[CCSD(T)//ωB97X-D3(BJ)] gaseous RhMe2, name: dimethylrhodium (remark: not checked against measurements): vertical IP = 8.07 eV, electron affinity at the fixed neutral geometry = 1.00 eV, EA (adiabatic) = 1.09 eV, VDE (anion) = 1.06 eV
[HSE06-D3//r2SCAN+rVV10] XeF2 on β-Si3N4(0001) (6.0 F/nm², 6.0 NH/nm²), 0.67 intact molecules per nm² (remark: not checked against measurements; at best metastable, as a reacted form is lower in r2SCAN+rVV10): binding energy to the surface (negative if bound) = -0.41 eV